Computed values

compound & symmetry & system & method & remark & result \\
\hline
pristine m-HfO$_{2}$($\bar{1}$11) & - & ordered monolayer of the carboxylic acid C9H18O2 (R-COOH → RCOO* + H*, R = octyl, H* on a surface anion), 4.58 molecules per nm², 2 per cell & rev-vdW-DF2 & - & number of gauche bonds in the tails 0 per cell; mean number of bonds to the surface 1.5 per molecule; mean bond length from the molecule's O to the surface's Hf 2.18 Å \\
Pt segregant at the N-terminated Cu(111)/TiN(111) coincidence interface & - & one solute atom per 0.66 nm², matched at 4:3 surface cells, rotated by 30°, TiN strained by -2.4% and -2.4% & DFT (r2SCAN) & not checked against measurements; an idealized interface, with no sites tried inside the TiN & free-surface segregation energy from a substitutional site in bulk Cu (negative if bound) (solute on the Cu fracture surface) -0.17 eV \\
Si(NH$_{2}$)$_{2}$F-NHSiH$_{3}$ + H$_{3}$O⁺ acid hydrolysis reaction in water (Si–N cleavage, silicon nitride cluster model) & - & 3 further explicit waters, etchant at 1 mol/L, associative path & PBE0-D3(BJ)/SMD//B3LYP-D4 & this method missed its lab check; the change with temperature is unreliable; probably overstates the barrier, as another protonated group would leave first; ωB97M-V's Si-N barriers are far below those from measured etch rates & log10 of the Eyring rate per bond in s⁻¹ (80 °C, 1 mol/L of etchant) 8.1; log10 of the Eyring rate per bond in s⁻¹ (160 °C, 1 mol/L of etchant) 8.6 \\
the gas-phase reaction Ta(NtBu)H(NEtMe)2 → Ta(NtBu)(NEtMe) + HNEtMe & - & - & ωB97M-V//PBE0-D3(BJ) & not checked against measurements; the saddle lies below the separated products & activation enthalpy at 298 K (one step) 246.4 kJ/mol; Gibbs energy of activation at 298 K and 1 bar (one step) 250 kJ/mol; Gibbs energy of activation at 500 K and 1 bar (one step) 252 kJ/mol; Gibbs energy of activation at 700 K and 1 bar (one step) 255 kJ/mol \\
hydroxylated α-Al$_{2}$O$_{3}$(0001) slab carrying 15.3 bridging OH groups per square nanometer of surface & - & C atom (bonded to 2 H, N and C; one of 4 alike) of intact adsorbed Zr(NEtMe)4, coverage 0.73 per nm² & HSE06 ΔSCF on r2SCAN+rVV10 geometries & not checked against measurements & core-level C 1s binding-energy shift (relative to C bonded to 2 H, N and C in gaseous Zr(NEtMe)4) -1.02 eV \\
thermally driven atomic layer deposition of RhSi on RhSi(011) (MnP prototype, b < a < c, Si termination) with the RhH(PF$_{3}$)$_{4}$ half-cycle followed by the SiH$_{3}$CH$_{3}$ half-cycle & - & doses: 10 Pa for 2 s then 100 Pa for 10 s, with 5 s purges & a mean-field microkinetic model on RPBE//rev-vdW-DF2 (worse than guessing on published processes) & this model missed its lab check; growth from the precursor alone may be false; saturation is unsure, as dense layers rebuild the surface; no growth of RhSi; that may be false, as this functional puts deposition too far uphill & net Rh growth per cycle (400 °C) 0.00 atoms/nm²; net Si growth per cycle (400 °C) 0.00 atoms/nm² \\
hydroxylated monoclinic ZrO$_{2}$ ($\bar{1}$11) surface with a bridging OH density of 4.5 nm⁻² & - & MoO2Cl2 adsorbed on a full inhibitor layer of ethanol (bound by EtOH + OH* → C2H5O* + H2O; 4.5 per nm²), less one molecule per cell,, 1.33 nm² cell & r2SCAN+rVV10 & not checked against measurements; includes a rearrangement of the surface & molecular adsorption energy (negative if bound) -2.21 eV \\
gaseous WOI⁻ & - & triplet, anion of: iodooxotungsten & ωB97X-D3(BJ) & a ground state's spin is unsure & W-O distance 1.710 Å; W-I distance 2.725 Å; I-W-O angle 151 degrees \\
dissociative electron capture by gaseous NbCl$_{5}$(NH$_{3}$) to form the NbCl$_{5}$⁻ anion and neutral NH$_{3}$ & - & - & r2SCAN-D4//ωB97X-D3(BJ) & not checked against measurements & thermochemical threshold energy at 0 K -1.91 eV \\
amorphous In-Ga-Zn oxide (In:Ga:Zn = 2:2:1) & - & O atom (of a hydroxyl; neighbours Zn at 1.93 Å (which has 4 O), In at 2.13 Å (6 O), In at 2.29 Å (5 O); H at 1.044 Å; 1.04 Å from the defect) at interstitial H (charge -1; as a hydroxyl; nearest metals Zn at 2.3 Å, Ga at 2.4 Å, Ga at 2.4 Å, In at 2.8 Å and In at 2.9 Å) & LAK ΔSCF on r2SCAN geometries & a learned potential made the glass; it may ionize in a larger cell; metals trap two of the electrons, and in HSE06 such forms are almost never as stable as charge +1; without the cell's charged background, about 0.2 eV higher per unit of positive charge & core-level O 1s binding-energy shift (relative to its element's mean in the defect-free film) 0.13 eV \\
gaseous ZrCl(NMe2) & - & name: chloro(dimethylamido)zirconium & PBE0-D3(BJ)//ωB97X-D3(BJ) & not checked against measurements & anion vertical detachment energy 0.75 eV \\
amorphous SiO$_{2}$ with 4.1 OH/nm² & - & reaction O-H* + O-AlCl2* → (O)2AlCl* + HCl (later ligand exchange; following O-H* + AlCl3 → O-AlCl2* + HCl; the grafted Al is bonded to one O and one OH of the surface), 1.45 nm² cell & transition-state theory on r2SCAN+rVV10 & this method missed its lab check on barriers; one patch of a glass that a learned potential made; the products lie above the transition state & log10 of the rate constant of crossing the barrier in s⁻¹ (100 °C) -3.9; log10 of the rate constant of crossing the barrier in s⁻¹ (200 °C) -0.3; log10 of the rate constant of crossing the barrier in s⁻¹ (300 °C) 2.1; log10 of the rate constant of crossing the barrier in s⁻¹ (400 °C) 3.8 \\
(0001) surface of β-Si$_{3}$N$_{4}$ terminated by OH (6.0 nm⁻²) and NH (6.0 nm⁻²) & - & etch step (*N)2(*NH)SiF + H2O(g) → (*N)(*NH)SiF(OH) + *NH (H2O breaking the Si-N back bond (to *N)), 1.50 nm² cell & r2SCAN+rVV10 & this method missed its lab check on barriers; a higher saddle may lie on the way; the saddle covers only a later part of the step; the saddle covers only part of the step; the saddle may be that of another motion; the surface is metastable, as it has a lower form & reverse barrier 0.83 eV \\
SiO$_{2}$/Si$_{3}$N$_{4}$ & - & Si atom (bonded to 1 O at 1.59 Å and 3 N at 1.67 to 1.93 Å; 0.0 Å from the defect's centre; 1.9 Å into the amorphous Si3N4 from the interface) at a Si dangling bond (backed by two N and one O) (charge +1; 1.9 Å into the amorphous Si3N4 from the interface) in a stack & PBEsol ΔSCF on HSE06 geometries & atoms' shifts narrowly missed their lab check; one small model of the interface; the frozen core made Si's shifts 12% too large in test molecules & core-level Si 2p binding-energy shift (relative to the mean line inside the amorphous Si3N4 without the defect) 1.38 eV; initial-state part of the Si 2p shift (relative to the mean line inside the amorphous Si3N4 without the defect) 1.26 eV; final-state (screening) part of the Si 2p shift (relative to the mean line inside the amorphous Si3N4 without the defect) 0.12 eV \\
hexagonal HfCo$_{6}$Ge$_{6}$ & P6/mmm & r2SCAN structure & PBEsol + Boltzmann transport with a constant mean free path & not checked against measurements & transverse orbital magnetoresistance Δρ/ρ (averaged over three axes, with field times mean free path at 100 T nm) 1.8 %; transverse orbital magnetoresistance Δρ/ρ (averaged over three axes, with field times mean free path at 1000 T nm) 47 %; longitudinal orbital magnetoresistance Δρ/ρ (averaged over three axes, with field times mean free path at 100 T nm) 0.60 %; longitudinal orbital magnetoresistance Δρ/ρ (averaged over three axes, with field times mean free path at 1000 T nm) 14 % \\
Co(acac) adsorbed on Co(0001) & - & acac: acetylacetonate & optB88-vdW//rev-vdW-DF2 & the same calculation in rev-vdW-DF2 missed its lab check & formation energy (against Co(s), CH4(g), H2O(g) and H2(g)) 4.81 eV \\
MgO & Fm-3m & interstitial F, charge -1 & DFT (r2SCAN) & - & distance from F to Mg (the 4 nearest Mg) 1.87 Å; stretching force constant between F and Mg (the 4 nearest Mg) 9.2 eV/Å²; distance from F to O (the 4 nearest O) 2.17 Å; stretching force constant between F and O (the 4 nearest O) 10.5 eV/Å² \\
Rh adatom on Rh-terminated Pnma Rh2Si(100) & - & ideal cut, lowest-energy termination & RPBE & the same calculation in r2SCAN missed its lab check on pure metals' adatoms; a lower path may exist & migration barrier (across [010]) 1.32 eV; activation energy of diffusion, formation plus migration (across [010], stoichiometric crystal at 300 °C) 1.74 eV \\
gaseous CHClBr⁺ & - & singlet, cation of: bromochloromethyl radical & ωB97X-D3(BJ) & - & Hirshfeld charge on the C atom 0.15 e; Hirshfeld charge on the H atom 0.14 e; Hirshfeld charge on the Cl atom 0.32 e; Hirshfeld charge on the Br atom 0.39 e \\
BHCl$_{2}$* → BHCl* + Cl* on Cu(111) & - & - & rev-vdW-DF2 & not checked against measurements & reaction energy (each species adsorbed separately) -0.10 eV \\
gas-phase reaction GaCl2(NEtMe) → GaCl(NEtMe) + Cl & - & - & a collision-limit estimate on ωB97M(2)//PBE0-D3(BJ) & not checked against measurements & log10 of an upper bound on the high-pressure rate constant in s⁻¹ (200 °C) -30.0; log10 of an upper bound on the high-pressure rate constant in s⁻¹ (300 °C) -21.8; log10 of an upper bound on the high-pressure rate constant in s⁻¹ (400 °C) -16.1 \\
gaseous IrCl2⁻ & - & triplet, anion of: iridium dichloride & ωB97X-D3(BJ) & - & Hirshfeld charge on the Ir atom -0.23 e; Hirshfeld charge on each Cl atom -0.39 e; Hirshfeld spin population on the Ir atom 1.76; Hirshfeld spin population on each Cl atom 0.12 \\
Mo(110) (clean surface) & - & C atom (in C3H9Si; bonded to 3 H and Si) of the adsorbed product of the step SiHMe3 → SiMe3* + H*, coverage 0.89 per nm² & r2SCAN ΔSCF on r2SCAN+rVV10 geometries & not checked against measurements; the product may have lower forms & core-level C 1s binding-energy shift (relative to C bonded to 3 H and Si in gaseous SiHMe3, after adding the adsorbate-free surface's work function) -1.47 eV; initial-state part of the C 1s shift (relative to C bonded to 3 H and Si in gaseous SiHMe3, after adding the adsorbate-free surface's work function) 0.85 eV; final-state (screening) part of the C 1s shift (relative to C bonded to 3 H and Si in gaseous SiHMe3, after adding the adsorbate-free surface's work function) -2.32 eV \\
amorphous Ga-Zn-O with Ga:Zn = 1:5 & - & O atom (bonded to 4 Zn; 3.80 Å from the defect) at interstitial H (charge +1; as a hydroxyl; nearest metals Zn at 2.4 Å, Zn at 2.5 Å, Zn at 2.5 Å, Zn at 2.6 Å and Zn at 2.6 Å) & DFT (r2SCAN) & such values missed their lab check; a learned potential made the glass & quadrupole coupling C_Q of ¹⁷O 1.31 MHz; field-gradient asymmetry η 0.60 \\
bare W(110) slab & - & full inhibitor layer of chlorotrimethylsilane (bound by SiMe3Cl → SiC3H9* + Cl*), 1.48 nm² cell, 2.0 molecules per nm² & optB88-vdW//r2SCAN+rVV10 & r2SCAN+rVV10 missed its lab check on layers' densities and losses; its electronic state is in doubt & mean reaction energy per molecule -1.99 eV; reaction energy of putting back the most weakly held molecule -2.00 eV \\
hexagonal AlN & P6$_{3}$mc & decohesion at a (10$\bar{1}$0) layer of scandium atoms substituting for aluminum, wurtzite structure, 1.62 Sc per nm² or 1 per 4 primitive cells of the plane, neutral cell, cut between atomic planes 1.79 Å apart, with Al and N outermost on both sides, with Sc on the relaxed surface after cleaving & DFT (r2SCAN) & - & Bader charge of Sc 1.86 e; shortest Sc-N distance 1.93 Å; height of Sc above the outermost host atom 0.28 Å \\
missing O atom with 2 F atoms added, near the boundary of amorphous Al$_{2}$O$_{3}$ on amorphous SiO$_{2}$ & - & 0.6 Å into the amorphous Al2O3 from interface 1 & hybrid DFT (HSE06) & one site in one model & net spin moment (charge state 0) 0.00 μB \\
otherwise clean Ge(001)-2×1 & - & reaction BH2* → BH* + H* (decomposition of an adsorbed fragment; the group's H moves to a surface Ge atom that is two bonds from its site, and its B atom bonds to a surface Sn atom that is bonded to its site) at the two atoms of one dimer (Ge-BH2 and Sn-H), 2.56 nm² cell & transition-state theory on rev-vdW-DF2//r2SCAN+rVV10 & r2SCAN+rVV10 missed its lab check on barriers; the surface rearranged as it relaxed & log10 of the rate constant of crossing the barrier in s⁻¹ (300 °C) -0.5; log10 of the rate constant of crossing the barrier in s⁻¹ (400 °C) 1.6; log10 of the rate constant of crossing the barrier in s⁻¹ (500 °C) 3.1 \\
reaction Hacac* → acac* + H* on Co/Si-terminated CoSi(100) & - & Hacac: acetylacetone (enol), acac: acetylacetonate & RPBE//rev-vdW-DF2 & not checked against measurements & reaction energy (each species adsorbed separately) -0.19 eV \\
the reaction Al(dmap)* → Al* + dmap* on Al-terminated θ-CuAl2(001) & - & dmap: 1-dimethylamino-2-propoxide & optB88-vdW//rev-vdW-DF2 & this method puts whole depositions too far uphill & reaction energy (each species adsorbed separately) -0.24 eV \\
Si(111):H with one H per top Si & - & etch step H2O2(g) → H2O (near the surface, with no covalent bond to it) + O (on its neighbour Si and the site's own Si), with the surface's Si-Si (the named bond) parted (the first reaction of H2O2 near the Si-Si back bond of (*Si)3SiF), 1.15 nm² cell & r2SCAN+rVV10 & - & zero-point correction to the activation barrier (from the adsorbed state) -0.05 eV; zero-point correction to the transition-state energy (relative to the separated reactants) 0.00 eV; zero-point correction to the adsorption energy before reaction 0.05 eV; zero-point correction to the reaction energy (from the separated reactants to the product) 0.04 eV \\
an O vacancy in amorphous InGaZnO4 (cooled at 3 K/ps) & - & 168-atom sample no. 6, Fermi level at the conduction band minimum, against ½O2 & hybrid DFT (HSE06) & a learned potential made the glass; not checked against measurements & lowest formation energy plus long-range migration barrier (charge +2) 3.64 eV \\